DFT results

We ran ωB97M-V/C-PCM//B3LYP-D4 on Si–O bond cleavage in Si(GeH$_{3}$)$_{3}$-OH (a cluster model of SiGe) by H$_{3}$PO$_{4}$ in aqueous solution (3 additional explicit water molecules, 1 M etchant, direct pathway without adduct formation) (remark: this method missed its lab check) and found that its Gibbs free energy of activation ΔG‡ at 25 °C for the greatest climb from the reactants or any previously reached minimum is 73.5 kJ mol⁻¹ and its common logarithm of the transition-state theory (TST) rate per bond per second in 1 molar etchant at 25 °C is -0.1. When osmium diffusion by exchange with a vacancy in ditungsten carbide (P-31m) (substitutional on the W site, paired with V_W) is calculated with PBEsol on r2SCAN geometries (remark: not checked against measurements), the binding energy of the solute–vacancy pair (positive values mean binding) is 0.39 eV.